## the product complex of the gas-phase protolysis Rh(Me-amd)(CO)2 + CH3OH → Rh(CH3O)(CO)2 + HMe-amd, singlet; HMe-amd: N,N'-dimethylacetamidine, Me-amd: N,N'-dimethylacetamidinate
PW6B95-D3(BJ)//ωB97X-D3(BJ) results
remark: not checked against measurements
enthalpy at 298 K relative to the separated reactants: -36.8 kJ/mol

## amorphous phase of In-Ga-Zn-O with 3:1:2 cation stoichiometry, Zn atom (neighbours O at 1.95, 1.96, 1.98 and 2.14 Å; H at 1.73 Å; nearest metal Ga at 2.88 Å; 1.73 Å from the defect) at interstitial H (charge 0; as H on metal; nearest metals Zn at 1.7 Å, In at 2.6 Å, In at 2.7 Å, Zn at 3.0 Å and Ga at 3.0 Å)
LAK on r2SCAN geometries results
remark: a learned potential made the glass; the structure isn't a minimum in HSE06; the isotropic part lacks core polarization; this form is never the stable one in HSE06
isotropic ⁶⁷Zn hyperfine coupling: -51.1 MHz
principal ⁶⁷Zn hyperfine value (smallest in size): -25.4 MHz
principal ⁶⁷Zn hyperfine value (middle in size): -58.8 MHz
principal ⁶⁷Zn hyperfine value (largest in size): -69.0 MHz